Simulation summary

Compound; Symmetry; System; Functional; Lowest optical phonon at the zone centre (negative if imaginary) [cm⁻¹]
kotulskite (palladium monotelluride); P6_3/mmc; under uniaxial strain of +1.2% in the [1-100] direction; PET-OMat-S (machine-learned potential); 63.74
orthorhombic AgHS; Aem2; (100)-plane biaxial strain: +1.5%, cell clamped out of plane; HSE06+D3; 48.69